{"compound": "KGeOsO5", "space_group": "C2/c", "method": "r²SCAN", "largest atomic moment [μB]": 0.88, "magnetisation [T]": 0.22}
{"compound": "delafossite NbCuN2", "method": "r²SCAN", "density [g/cm³]": 6.18, "energy above competing phases [meV/atom]": 135, "cohesive energy [eV/atom]": 5.55}
{"compound": "SnTl4Se3S", "space_group": "P-1", "method": "r²SCAN", "net moment [μB/atom]": 0.00}
{"compound": "ATH (Al(OH)3)", "space_group": "R3c", "method": "r2SCAN+D4", "net moment [μB/atom]": 0.00}
{"compound": "Ba3AsAt3", "space_group": "Pmmm", "method": "DD-r2SCANH with spin-orbit coupling", "excess of the least direct gap over the band gap by DD-r2SCANH [eV]": 0.04}
{"compound": "Tl5Y3", "space_group": "Cmcm", "method": "r²SCAN", "density [g/cm³]": 10.03, "energy above competing phases [meV/atom]": -20, "cohesive energy [eV/atom]": 3.26, "states at Fermi level [per eV per atom]": 0.49}
{"compound": "Na2PbI4", "space_group": "Cmmm", "method": "DD-r2SCANH with spin-orbit coupling", "excess of the least direct gap over the band gap by DD-r2SCANH [eV]": 0.13}
{"compound": "ZnTi2B2", "space_group": "Cmmm", "method": "r²SCAN", "energy above competing phases [meV/atom]": 8}
{"compound": "Nb2S5", "space_group": "P21/m", "method": "r²SCAN", "share of S p in the states at the Fermi level [%]": 29}
{"compound": "B3O4NH2", "space_group": "P1", "method": "HSE06", "calculated band gap [eV]": 8.92}
{"compound": "Ti7O9", "space_group": "P-6", "method": "PBE", "energy of formation [eV/atom]": -2.74}
{"compound": "PbPd8Rh", "space_group": "Amm2", "method": "PBE", "density [g/cm³]": 12.06, "cohesive energy [eV/atom]": 3.90, "states at Fermi level [per eV per atom]": 1.36}